crystal; case; theory; remark; result
adsorbate-free β-Si3N4(10-10); "surface N atom (bonded to 2 Si, and to Al of the adsorbate; level with the adsorbate-free surface's top heavy atom; one of 2 alike) beside reacted AlMe2Cl (split into CH3Al (on N), CH3 (on Si) and Cl (on Si)), coverage 0.76 per nm²"; r2SCAN ΔSCF on r2SCAN+rVV10 geometries; "its lab check passed, but had no case like this; other products may be lower"; "N 1s binding energy (referenced to the vacuum level of the adsorbate-free surface, calibrated to one measured line) 402.56 eV; N 1s relative binding energy (substrate line set to zero) -0.95 eV; initial-state N 1s chemical shift referenced to the substrate signal -1.05 eV; final-state (screening) contribution to the N 1s binding energy shift from the substrate line 0.10 eV"
(101) surface of α-cristobalite SiO2 with a single-silanol density of 4.9 nm⁻²; "N atom (in C6H19N3Sb; bonded to 2 C and Sb; accepting an H bond from O) of reacted Sb(NMe2)3 (turned into C6H19N3Sb (with H from the slab, on O)), coverage 0.61 per nm²"; PBEsol ΔSCF on r2SCAN+rVV10 geometries; "its lab check passed, but had no case like this; other products may be lower; less sure, as electrons probably drifted into a level that the hole pulls down"; N 1s binding energy (referenced to the vacuum level of the adsorbate-free surface, calibrated to one measured line) 404.27 eV